Ca2BeWO6 (Fm-3m); r2SCAN; formation energy -2.8 eV per atom